Calculated properties

Calculations on NbMo (space group Cmmm) with r2SCAN yield a bulk modulus B_0 of 224 GPa.

With r2SCAN, we obtain for Ga₃PtPd₂Hf₃ (space group P6̄) a bulk modulus B_0 of 164 GPa.

With PBEsol, we obtain for Co₇Fe (space group Im3̄m) a bulk modulus B_0 of 233 GPa.

Calculations on CaSeO₄ (space group I4₁/a) with r2SCAN yield a bulk modulus B_0 of 88 GPa.

With r2SCAN, we obtain for LaPdIn (space group P-62m) a bulk modulus B_0 of 80 GPa.

With r2SCAN, we obtain for CuPt-ordered GaAs₀.₅P₀.₅ a bulk modulus B_0 of 80 GPa.

With r2SCAN+rVV10, we obtain for Bi₄Sc₅Se (space group I4/mmm) a bulk modulus B_0 of 69 GPa.

Calculations on Cd₅Au₃Sr₂ (space group Ibam) with r2SCAN yield a bulk modulus B_0 of 54 GPa.

Calculations on A15 AuTa₃ (space group Pm3̄n) with r2SCAN+rVV10 yield a bulk modulus B_0 of 220 GPa.

With r2SCAN, we obtain for AlSr₂O₃Br (space group P4/nmm) a bulk modulus B_0 of 43 GPa.

With r2SCAN+U, we obtain for Ni2Mo3O8 (space group P63mc) a bulk modulus B_0 of 193 GPa.

Calculations on Pt₂V₄CN (space group P3̄m1) with r2SCAN yield a bulk modulus B_0 of 249 GPa.